Computed values

P-4m2 HgCdTe2(100) [zincblende (110)] on I4/mmm K2HgO2(001) / r2SCAN+rVV10 with HSE06 band edges / valence-band offset (HgCdTe<sub>2</sub> minus K<sub>2</sub>HgO<sub>2</sub>): -0.30 eV / conduction-band offset (HgCdTe<sub>2</sub> minus K<sub>2</sub>HgO<sub>2</sub>): -3.15 eV
cubic InAs(110) on an orthorhombic CaB<sub>2</sub>O<sub>4</sub>(001) substrate / r2SCAN+rVV10 with HSE06 band edges / valence-band offset (InAs minus CaB<sub>2</sub>O<sub>4</sub>): 3.10 eV / conduction-band offset (InAs minus CaB<sub>2</sub>O<sub>4</sub>): -3.83 eV
orthorhombic Sb<sub>2</sub>Se<sub>3</sub>(101) on an orthorhombic BaCu<sub>4</sub>S<sub>3</sub>(011) substrate / r2SCAN+rVV10 with HSE06 band edges / valence-band offset (Sb<sub>2</sub>Se<sub>3</sub> minus BaCu<sub>4</sub>S<sub>3</sub>): -0.89 eV / conduction-band offset (Sb<sub>2</sub>Se<sub>3</sub> minus BaCu<sub>4</sub>S<sub>3</sub>): -0.42 eV
cubic Si(110) on a cubic ScNiBi(110) substrate / r2SCAN+rVV10 with HSE06 band edges / valence-band offset (Si minus ScNiBi): -0.51 eV / conduction-band offset (Si minus ScNiBi): 0.40 eV
cubic RbHgF<sub>3</sub>(110) on a cubic AlAs(110) substrate / r2SCAN+rVV10 with HSE06 band edges / valence-band offset (RbHgF<sub>3</sub> minus AlAs): -1.17 eV / conduction-band offset (RbHgF<sub>3</sub> minus AlAs): -0.92 eV
orthorhombic MgGeN<sub>2</sub>(010) on a cubic MgAl<sub>2</sub>O<sub>4</sub>(111) substrate / r2SCAN+rVV10 with HSE06 band edges / valence-band offset (MgGeN<sub>2</sub> minus MgAl<sub>2</sub>O<sub>4</sub>): 1.44 eV / conduction-band offset (MgGeN<sub>2</sub> minus MgAl<sub>2</sub>O<sub>4</sub>): -1.66 eV
tetragonal TeO<sub>2</sub>(100) on a cubic BaO(100) substrate / r2SCAN+rVV10 with HSE06 band edges / valence-band offset (TeO<sub>2</sub> minus BaO): -1.27 eV / conduction-band offset (TeO<sub>2</sub> minus BaO): -0.37 eV
Fm-3m Rb2PtCl6(110) on F-43m BN(110) / r2SCAN+rVV10 with HSE06 band edges / valence-band offset (Rb<sub>2</sub>PtCl<sub>6</sub> minus BN): -0.49 eV / conduction-band offset (Rb<sub>2</sub>PtCl<sub>6</sub> minus BN): -3.27 eV
hexagonal Sc<sub>2</sub>O<sub>2</sub>S(0001) on a hexagonal MgMoN<sub>2</sub>(0001) substrate / r2SCAN+rVV10 with HSE06 band edges / valence-band offset (Sc<sub>2</sub>O<sub>2</sub>S minus MgMoN<sub>2</sub>): -3.13 eV / conduction-band offset (Sc<sub>2</sub>O<sub>2</sub>S minus MgMoN<sub>2</sub>): -1.17 eV
orthorhombic P(010) on a monoclinic Y<sub>2</sub>SiO<sub>5</sub>(20-1) substrate / r2SCAN+rVV10 with HSE06 band edges / valence-band offset (P minus Y<sub>2</sub>SiO<sub>5</sub>): 4.00 eV / conduction-band offset (P minus Y<sub>2</sub>SiO<sub>5</sub>): -2.17 eV
orthorhombic CaSnO<sub>3</sub>(010) on a cubic SrTiO<sub>3</sub>(100) substrate / r2SCAN+rVV10 with dielectric-dependent hybrid r2SCAN band edges (remark: this method missed its lab check) / valence-band offset (CaSnO<sub>3</sub> minus SrTiO<sub>3</sub>): -1.11 eV / conduction-band offset (CaSnO<sub>3</sub> minus SrTiO<sub>3</sub>): 0.58 eV
cubic SrN<sub>2</sub>O<sub>6</sub>(110) on a tetragonal Ga<sub>2</sub>Te<sub>5</sub>(101) substrate / r2SCAN+rVV10 with HSE06 band edges / valence-band offset (SrN<sub>2</sub>O<sub>6</sub> minus Ga<sub>2</sub>Te<sub>5</sub>): -4.26 eV / conduction-band offset (SrN<sub>2</sub>O<sub>6</sub> minus Ga<sub>2</sub>Te<sub>5</sub>): 0.03 eV
tetragonal Cu<sub>2</sub>ZnGeTe<sub>4</sub>(001) on a tetragonal BiOF(001) substrate / r2SCAN+rVV10 with HSE06 band edges / valence-band offset (Cu<sub>2</sub>ZnGeTe<sub>4</sub> minus BiOF): 2.92 eV
cubic GaSb(110) on a cubic ZnS(110) substrate / r2SCAN+rVV10 with HSE06 band edges / valence-band offset (GaSb minus ZnS): 1.82 eV / conduction-band offset (GaSb minus ZnS): -0.96 eV
tetragonal SnO<sub>2</sub>(110) on an orthorhombic AlGaN<sub>2</sub>(010) [wurtzite (10-10)] substrate / r2SCAN+rVV10 with HSE06 band edges / valence-band offset (SnO<sub>2</sub> minus AlGaN<sub>2</sub>): -1.35 eV / conduction-band offset (SnO<sub>2</sub> minus AlGaN<sub>2</sub>): -2.88 eV
rhombohedral Ba<sub>3</sub>As<sub>2</sub>O<sub>8</sub>(0001) on a rhombohedral MoS<sub>2</sub>(0001) substrate / r2SCAN+rVV10 with HSE06 band edges / valence-band offset (Ba<sub>3</sub>As<sub>2</sub>O<sub>8</sub> minus MoS<sub>2</sub>): -0.07 eV / conduction-band offset (Ba<sub>3</sub>As<sub>2</sub>O<sub>8</sub> minus MoS<sub>2</sub>): 4.79 eV
trigonal BiPO<sub>4</sub>(0001) on a rhombohedral RbLuSe<sub>2</sub>(0001) substrate / r2SCAN+rVV10 with HSE06 band edges / valence-band offset (BiPO<sub>4</sub> minus RbLuSe<sub>2</sub>): -2.73 eV
Fm-3m KH(110) on Imma Ca3GeO(121) / r2SCAN+rVV10 with HSE06 band edges / valence-band offset (KH minus Ca<sub>3</sub>GeO): -3.72 eV / conduction-band offset (KH minus Ca<sub>3</sub>GeO): 0.17 eV
tetragonal ZnGeAs<sub>2</sub>(110) on a cubic ZnSe(110) substrate / r2SCAN+rVV10 with HSE06 band edges (remark: not checked against measurements) / valence-band offset (ZnGeAs<sub>2</sub> minus ZnSe): 1.02 eV / conduction-band offset (ZnGeAs<sub>2</sub> minus ZnSe): -0.30 eV
orthorhombic Cu<sub>2</sub>MgSiSe<sub>4</sub>(110) on an orthorhombic InPO<sub>4</sub>(010) substrate / r2SCAN+rVV10 with HSE06 band edges / valence-band offset (Cu<sub>2</sub>MgSiSe<sub>4</sub> minus InPO<sub>4</sub>): 3.03 eV / conduction-band offset (Cu<sub>2</sub>MgSiSe<sub>4</sub> minus InPO<sub>4</sub>): 0.62 eV
tetragonal ZnAl<sub>2</sub>Te<sub>4</sub>(100) on an orthorhombic In<sub>4</sub>Se<sub>3</sub>(010) substrate / r2SCAN+rVV10 with HSE06 band edges / valence-band offset (ZnAl<sub>2</sub>Te<sub>4</sub> minus In<sub>4</sub>Se<sub>3</sub>): -2.10 eV / conduction-band offset (ZnAl<sub>2</sub>Te<sub>4</sub> minus In<sub>4</sub>Se<sub>3</sub>): -0.53 eV
tetragonal ZnGeP<sub>2</sub>(110) on a tetragonal CuAlS<sub>2</sub>(110) substrate / r2SCAN+rVV10 with HSE06 band edges (remark: not checked against measurements) / valence-band offset (ZnGeP<sub>2</sub> minus CuAlS<sub>2</sub>): 0.76 eV / conduction-band offset (ZnGeP<sub>2</sub> minus CuAlS<sub>2</sub>): -0.50 eV
tetragonal Ga<sub>2</sub>AsP(001) [zincblende (100)] on a monoclinic As<sub>2</sub>Te<sub>3</sub>(001) substrate / r2SCAN+rVV10 with HSE06 band edges / valence-band offset (Ga<sub>2</sub>AsP minus As<sub>2</sub>Te<sub>3</sub>): 0.22 eV / conduction-band offset (Ga<sub>2</sub>AsP minus As<sub>2</sub>Te<sub>3</sub>): 1.31 eV
cubic BaF<sub>2</sub>(111) on a rhombohedral GeSb<sub>2</sub>Te<sub>4</sub>(0001) substrate / r2SCAN+rVV10 with HSE06 band edges / valence-band offset (BaF<sub>2</sub> minus GeSb<sub>2</sub>Te<sub>4</sub>): -4.41 eV